Relaxed structures from a DFT study of a Si vacancy near the interface of nitrided SiO2 on the polar faces of 4H-SiC

They can include metastable forms and reference structures, such as a clean host or a free molecule. Learned potentials proposed many of the starting structures, and made any amorphous part.

A periodic cell (C166H6N26O124Si243, charge -4), relaxed in HSE06:
565
Lattice="10.6704 11.089 0 -11.524 11.089 0 -0.4669 -0.38 26.8402" pbc="T T T"
C -3.532 11.788 0.559
C 7.566 11.789 0.557
C 3.291 7.293 0.712
C 0.208 7.945 0.697
C 1.607 13.149 0.732
C -9.491 13.151 0.728
C 2.864 18.38 0.706
C -0.22 19.033 0.696
C -0.965 2.94 0.818
C -4.761 6.519 0.769
C -1.392 14.027 0.822
C -5.188 17.609 0.77
C 1.217 5.061 0.881
N -2.72 8.785 0.909
N 8.375 8.785 0.907
N -5.688 9.563 0.889
N 5.407 9.565 0.893
N -0.55 10.969 0.919
N 10.546 10.969 0.912
N -6.514 12.466 0.941
N 4.581 12.465 0.946
C 0.789 16.147 0.883
N -1.848 5.826 1.024
N -8.644 10.248 0.955
N 2.452 10.248 0.963
N -4.427 14.699 0.989
N 6.669 14.698 0.988
N -7.327 15.375 0.991
N 3.769 15.372 0.994
N -2.275 16.913 1.025
Si -6.07 7.855 1.317
Si 5.028 7.855 1.32
Si -1.05 9.286 1.325
Si -3.993 10.004 1.286
Si 7.106 10.005 1.286
Si -1.792 12.221 1.337
Si 9.307 12.221 1.335
Si -1.477 20.376 1.323
Si 0.768 3.334 1.449
Si -3.05 7.076 1.43
Si 1.994 8.549 1.359
Si -6.956 10.757 1.392
Si 4.142 10.758 1.396
Si -9.944 11.411 1.384
Si 1.153 11.411 1.388
Si -4.841 12.992 1.375
Si 6.257 12.992 1.375
Si -7.76 13.679 1.391
Si 3.338 13.678 1.394
Si -3.477 18.166 1.43
Si 1.568 19.639 1.355
Si -2.321 4.137 1.458
Si 2.948 5.517 1.451
Si -0.159 6.251 1.49
Si 0.341 14.422 1.451
Si -2.749 15.227 1.461
Si -5.68 15.868 1.462
Si 5.417 15.867 1.462
Si 2.52 16.606 1.45
Si -0.587 17.339 1.491
C -6.104 7.774 3.217
C 4.994 7.774 3.221
C 1.993 8.497 3.246
C -0.97 9.239 3.225
C -3.967 10.03 3.2
C 7.13 10.03 3.2
C -1.839 12.222 3.229
C 9.257 12.223 3.223
C 1.566 19.585 3.238
C -1.398 20.327 3.22
C 0.748 3.335 3.302
C -2.267 4.09 3.31
C 2.884 5.566 3.308
C -0.119 6.291 3.33
C -3.119 7.058 3.294
C -6.954 10.733 3.263
C 4.143 10.733 3.271
C -9.944 11.468 3.255
C 1.153 11.468 3.267
C -4.81 12.945 3.252
C 6.285 12.945 3.255
C -7.808 13.681 3.269
C 3.287 13.68 3.277
C 0.321 14.422 3.308
C -2.692 15.178 3.316
C -5.667 15.921 3.315
C 5.429 15.919 3.318
C 2.457 16.654 3.308
C -0.546 17.376 3.331
C -3.546 18.146 3.293
Si 0.303 1.604 3.904
Si 2.455 3.829 3.933
Si -0.55 4.562 3.939
Si -3.54 5.33 3.943
Si 4.583 6.062 3.931
Si 1.592 6.785 3.932
Si -1.408 7.538 3.927
Si -4.4 8.299 3.886
Si 6.701 8.3 3.887
Si -7.39 9.008 3.89
Si 3.711 9.006 3.889
Si 0.723 9.738 3.895
Si -2.26 10.487 3.868
Si 8.84 10.488 3.869
Si -5.248 11.231 3.9
Si 5.853 11.23 3.903
Si -8.238 11.958 3.912
Si 2.862 11.959 3.915
Si -0.126 12.694 3.906
Si -3.118 13.442 3.911
Si 7.982 13.443 3.908
Si -6.094 14.18 3.915
Si 5.002 14.18 3.92
Si 2.028 14.921 3.934
Si -0.977 15.652 3.944
Si -3.968 16.42 3.946
Si 4.156 17.155 3.93
Si 1.164 17.877 3.929
Si -1.835 18.628 3.926
Si 0.296 20.83 3.894
C 0.3 1.607 5.772
C 2.449 3.834 5.798
C -0.553 4.574 5.799
C -3.543 5.328 5.812
C 4.579 6.062 5.807
C 1.588 6.789 5.81
C -1.411 7.538 5.802
C -4.406 8.285 5.782
C 6.696 8.285 5.782
C -7.389 9.006 5.78
C 3.711 9.003 5.785
C 0.728 9.735 5.782
C -2.262 10.48 5.763
C 8.837 10.481 5.758
C -5.247 11.229 5.784
C 5.851 11.227 5.792
C -8.234 11.962 5.782
C 2.865 11.962 5.797
C -0.126 12.695 5.786
C -3.111 13.44 5.792
C 7.982 13.444 5.783
C -6.084 14.185 5.784
C 5.005 14.184 5.797
C 2.021 14.925 5.806
C -0.976 15.658 5.811
C -3.968 16.416 5.814
C 4.152 17.156 5.805
C 1.159 17.878 5.801
C -1.838 18.624 5.795
C 0.3 20.826 5.769
Si 0.731 3.333 6.418
Si -2.263 4.084 6.421
Si 2.875 5.552 6.44
Si -0.129 6.3 6.428
Si -3.122 7.053 6.435
Si -6.111 7.793 6.443
Si 4.998 7.781 6.437
Si 2.009 8.509 6.438
Si -0.982 9.258 6.425
Si -3.975 10.002 6.426
Si 7.139 10.001 6.43
Si -6.961 10.736 6.435
Si 4.146 10.728 6.428
Si -9.942 11.459 6.434
Si 1.156 11.458 6.41
Si -1.836 12.199 6.407
Si 9.268 12.204 6.41
Si -4.821 12.949 6.434
Si 6.285 12.95 6.434
Si -7.789 13.683 6.419
Si 3.302 13.691 6.425
Si 0.309 14.426 6.421
Si -2.693 15.175 6.422
Si -5.674 15.908 6.444
Si 5.423 15.917 6.438
Si 2.447 16.659 6.435
Si -0.555 17.398 6.428
Si -3.541 18.141 6.44
Si 1.574 19.607 6.444
Si -1.4 20.347 6.43
C -1.409 1.116 8.255
C 0.72 3.344 8.26
C -2.274 4.094 8.28
C -5.253 4.826 8.315
C 2.876 5.553 8.307
C -0.134 6.309 8.292
C -3.121 7.05 8.316
C -6.113 7.786 8.323
C 4.994 7.776 8.317
C -9.102 8.51 8.308
C 2.008 8.509 8.324
C -0.978 9.262 8.307
C -3.974 9.996 8.308
C 7.135 9.997 8.311
C -6.955 10.735 8.299
C 4.143 10.726 8.315
C -9.938 11.456 8.273
C 1.16 11.451 8.281
C -1.834 12.193 8.276
C -4.816 12.952 8.312
C 6.28 12.953 8.31
C -7.771 13.687 8.257
C 3.306 13.693 8.292
C 0.31 14.425 8.292
C -2.699 15.179 8.284
C -5.681 15.908 8.32
C 2.451 16.656 8.301
C -0.561 17.397 8.292
C -3.542 18.137 8.319
C -1.4 20.343 8.289
Si -0.993 2.832 8.871
Si -3.964 3.595 8.943
Si 1.159 5.071 8.916
Si -1.831 5.804 8.939
Si -2.69 8.777 8.947
Si -0.544 10.984 8.937
Si -3.544 11.719 8.943
Si 4.576 12.456 8.945
Si -9.485 13.179 8.909
Si 1.609 13.168 8.889
Si -1.434 13.929 8.868
Si -4.399 14.679 8.947
Si 0.737 16.193 8.896
Si -2.255 16.899 8.942
Si -4.835 6.556 8.955
Si -7.827 7.302 8.987
Si 3.289 7.266 8.968
Si 0.292 8.018 8.957
Si -5.7 9.512 8.979
Si 5.433 9.494 8.957
Si -8.672 10.24 9.019
Si 2.435 10.231 8.959
Si -11.638 10.988 8.988
Si 7.584 11.724 8.958
Si -6.545 12.451 8.953
Si -7.393 15.385 8.981
Si 3.714 15.421 8.956
Si -5.247 17.63 8.957
Si -0.132 19.129 8.965
Si -3.087 19.872 8.969
C 2.103 2.273 10.638
C -1.013 2.844 10.708
C 1.614 13.156 10.743
C -1.439 13.925 10.71
C 0.737 16.192 10.75
C -3.964 3.604 10.829
C 1.142 5.138 10.766
C -1.832 5.809 10.831
C -4.826 6.55 10.842
C -2.669 8.782 10.833
C 5.417 9.483 10.849
C -8.537 10.09 10.789
C 10.382 10.943 10.753
C -0.535 10.998 10.835
C -3.532 11.726 10.833
C 7.53 11.746 10.84
C -6.533 12.453 10.841
C 4.551 12.455 10.832
C -4.383 14.684 10.835
C -2.252 16.885 10.836
C -5.245 17.631 10.845
C -7.823 7.234 10.882
C 3.282 7.27 10.865
C 0.28 8.034 10.854
C -5.65 9.492 10.87
C 2.424 10.229 10.864
C -7.351 15.423 10.881
C 3.721 15.403 10.856
C -0.148 19.104 10.863
C -3.117 19.839 10.851
Si 0.768 3.297 11.138
Si 0.302 14.428 11.137
Si -1.338 1.116 11.416
Si -2.218 4.055 11.428
Si -3.11 7.05 11.43
Si 7.142 10.009 11.447
Si -1.82 12.237 11.427
Si -4.846 12.957 11.441
Si 6.266 12.964 11.435
Si -2.662 15.156 11.433
Si -3.536 18.138 11.441
Si -5.232 4.825 11.472
Si 2.839 5.521 11.485
Si -0.123 6.286 11.482
Si 4.99 7.748 11.489
Si -6.128 7.768 11.49
Si 1.987 8.49 11.48
Si -9.109 8.552 11.482
Si -0.975 9.284 11.465
Si -3.973 10 11.457
Si -7.022 10.719 11.467
Si 4.146 10.724 11.456
Si 1.163 11.484 11.495
Si -7.882 13.659 11.461
Si 3.275 13.685 11.456
Si -5.662 15.913 11.48
Si 2.421 16.623 11.489
Si -0.545 17.385 11.482
Si -1.379 20.43 11.467
C 0.731 3.312 12.868
C 0.307 14.415 12.859
C -1.366 1.178 13.329
C -2.197 4.057 13.345
C -3.101 7.064 13.296
C -3.98 10.015 13.347
C 7.114 10.014 13.339
C 4.136 10.712 13.348
C -1.795 12.261 13.322
C -4.842 12.973 13.315
C 6.251 12.98 13.306
C -3.524 18.141 13.311
C -5.196 4.835 13.389
C 2.823 5.507 13.424
C -0.136 6.263 13.429
C -6.134 7.726 13.416
C 4.971 7.722 13.413
C -9.142 8.492 13.397
C 1.967 8.487 13.369
C -0.982 9.314 13.374
C -6.98 10.719 13.391
C -7.851 13.695 13.405
C 3.257 13.7 13.365
C -2.621 15.138 13.351
C -5.618 15.919 13.394
C 2.395 16.583 13.428
C -0.558 17.337 13.439
C -1.406 20.405 13.409
C 1.163 11.507 13.482
Si 0.396 1.805 13.918
Si -2.671 2.354 13.899
Si 2.195 3.73 13.886
Si -0.364 4.373 13.881
Si -3.43 5.33 13.905
Si -1.418 7.581 13.936
Si -7.434 8.993 13.937
Si 3.687 8.979 13.916
Si -2.288 10.554 13.927
Si 8.827 10.568 13.934
Si -5.286 11.247 13.945
Si 5.836 11.252 13.927
Si -0.072 12.93 13.878
Si -3.121 13.447 13.912
Si 1.782 14.827 13.874
Si -0.802 15.476 13.879
Si -3.867 16.416 13.918
Si -6.549 5.973 14.041
Si 4.547 5.956 14.04
Si -4.407 8.268 13.957
Si 6.707 8.271 13.959
Si 0.717 9.745 14.049
C -9.968 11.529 13.967
Si 2.907 11.977 13.99
Si -6.125 14.211 13.98
Si 4.996 14.218 13.972
Si -1.841 18.686 13.954
Si 1.561 6.721 14.063
Si -10.376 9.805 14.124
Si -8.253 11.97 14.097
Si 1.135 17.83 14.069
C 0.712 3.39 15.186
C 0.307 14.38 15.168
H -4.376 8.259 15.44
H 6.708 8.263 15.441
O -3.149 5.465 15.529
O 3.481 8.941 15.543
O -3.581 16.511 15.542
O -2.731 2.209 15.55
O -7.6 8.875 15.574
O -2.481 10.736 15.574
O 8.536 10.743 15.581
O 3.204 12.06 15.621
O -3.082 13.279 15.557
O 4.553 5.679 15.694
N -1.585 7.781 15.66
N -5.154 11.502 15.699
N 5.865 11.505 15.681
O -7.771 12.086 15.707
N 4.933 14.195 15.744
O 4.132 16.771 15.692
N -2.015 18.817 15.685
N 0.73 9.441 15.806
N -6.075 14.215 15.757
N 1.617 6.806 15.857
N 1.205 17.804 15.87
N 0.314 20.402 15.88
Si -3.541 11.841 16.17
Si 7.493 11.858 16.16
H 0.699 3.401 16.276
Si -8.961 8.361 16.285
Si 2.119 8.444 16.263
Si -6.369 12.58 16.306
Si 4.625 12.556 16.268
H 0.289 14.349 16.255
Si -2.119 6.334 16.414
Si -2.528 17.361 16.42
O -0.766 5.463 16.745
Si -0.618 8.78 16.68
Si -6.498 15.584 16.715
Si 4.581 15.585 16.713
O -1.171 16.465 16.704
Si -1.029 19.785 16.725
Si 0.599 6.267 17.162
Si 0.18 17.28 17.171
O -4.978 5.159 17.714
O -2.896 6.795 17.733
O 0.037 7.7 17.722
O 7.481 11.983 17.749
O -5.422 16.272 17.738
O -8.49 8.302 17.825
O 2.574 8.467 17.8
O -1.321 9.687 17.834
O -3.531 11.944 17.761
O -7.59 15.009 17.826
O 3.496 15.026 17.837
O -3.272 17.795 17.766
O -0.427 18.675 17.771
O -6.483 12.649 17.942
O 4.464 12.604 17.893
O -1.746 20.711 17.859
Si -4.226 6.341 18.502
Si -4.635 17.43 18.52
O 1.155 5.672 18.602
O 0.721 16.678 18.619
O -5.154 7.653 18.704
O 6.003 7.693 18.683
Si -7.486 13.664 18.727
Si 3.567 13.676 18.733
O 0.286 0.636 18.813
O -0.142 11.738 18.83
O -8.952 13.008 18.905
O 2.083 13.083 18.963
Si -1.083 10.467 19.214
Si -3.886 11.455 19.241
Si 7.207 11.485 19.238
Si -1.507 21.544 19.203
Si -8.631 8.799 19.326
Si 2.475 8.866 19.335
O -5.049 10.319 19.292
O -9.05 10.358 19.32
O 6.038 10.354 19.307
O 2.086 10.433 19.412
Si -9.777 11.788 19.509
Si 1.295 11.836 19.569
Si -5.569 8.833 19.725
Si 5.552 8.851 19.714
O -2.516 10.83 19.797
O 8.583 10.86 19.762
O -3.649 5.807 19.913
Si 0.686 6.393 20.007
O -7.155 8.782 19.987
O 3.962 8.775 19.954
O -4.101 16.909 19.954
Si 0.246 17.437 20.006
O -0.952 6.223 20.125
O 1.446 7.847 20.083
O -4.121 12.788 20.126
O 6.988 12.819 20.127
O -1.391 17.279 20.136
O 1.008 18.889 20.098
O -6.939 13.89 20.233
O 4.183 13.866 20.213
O -0.371 9.823 20.566
O -0.815 20.913 20.573
Si -2.29 5.519 20.736
Si -2.73 16.582 20.744
O -2.614 14.951 20.825
O -2.172 3.89 20.857
O -4.888 8.464 21.14
O 6.222 8.48 21.13
O -10.056 11.939 21.118
O 0.977 11.979 21.168
Si -3.187 2.708 21.322
Si -3.616 13.772 21.314
O 1.186 5.685 21.388
O 0.744 16.733 21.395
Si -6.406 13.695 21.734
Si 4.696 13.697 21.727
Si -10.873 10.705 21.807
Si 0.209 10.696 21.825
O -4.981 14.454 21.879
O 6.11 14.476 21.874
O -2.536 6.122 22.208
O -3.486 10.407 22.17
O 7.663 10.4 22.161
O -6.093 12.158 22.166
O 5.022 12.166 22.168
O -2.954 17.145 22.236
O -2.476 1.841 22.494
Si -4.492 9.202 22.499
Si 6.641 9.206 22.488
O -2.886 12.914 22.484
O 3.563 14.202 22.748
O -0.543 0.128 22.75
O -9.841 9.941 22.8
O 1.268 9.942 22.795
O -0.999 11.145 22.775
O -7.52 14.205 22.771
Si 1.289 5.784 22.99
Si -2.556 11.416 23.003
Si 8.564 11.435 22.997
Si 0.854 16.861 22.992
O -5.771 9.815 23.263
O 5.369 9.824 23.26
O -3.769 8.144 23.435
O 7.357 8.129 23.408
O 1.843 4.37 23.509
Si -3.364 6.597 23.487
O 2.33 6.921 23.462
Si -6.234 11.328 23.547
Si 4.883 11.328 23.544
O 1.415 15.455 23.529
Si -3.789 17.666 23.491
O 1.894 18.004 23.455
O -4.69 5.692 23.688
O -5.129 16.783 23.691
O -0.093 6.106 23.751
O -0.525 17.189 23.756
O -7.791 11.307 23.891
O 3.324 11.295 23.879
Si 3.185 3.667 24.035
Si 2.762 14.748 24.03
Si -9.064 10.369 24.16
Si 2.044 10.37 24.157
O -6.522 7.31 24.648
O -2.901 11.103 24.569
O 8.211 11.115 24.561
O 4.579 7.324 24.663
O 4.184 4.696 24.779
Si -5.807 5.866 24.834
Si 5.285 5.873 24.84
O -2.449 6.539 24.795
Si -8.115 7.522 24.789
Si 2.986 7.528 24.798
O -5.37 11.956 24.784
O 5.734 11.959 24.786
O 3.776 15.766 24.769
O -2.885 17.617 24.808
O -8.543 9.054 24.914
O 2.555 9.059 24.921
Si -0.968 6.049 25.113
O -10.01 11.237 25.129
O 1.098 11.239 25.124
O -8.885 13.639 25.066
O 2.223 13.629 25.065
Si -1.4 17.132 25.117
O -0.045 2.175 25.229
O -0.47 13.258 25.233
O -2.812 2.364 25.362
O -3.238 13.445 25.363
O -1.123 4.472 25.481
Si -3.913 11.948 25.531
Si 7.193 11.952 25.528
O -1.55 15.553 25.485
Si 1.429 1.663 25.701
Si 1.007 12.751 25.701
Si -1.356 2.913 25.851
Si -1.784 13.996 25.852
O 2.553 6.725 26.142
O -0.296 7.144 26.138
O 2.131 17.807 26.136
O -0.724 18.226 26.139
O -5.004 5.894 26.222
O -5.431 16.982 26.224
H 0.792 4.687 26.633
H 0.364 15.772 26.634
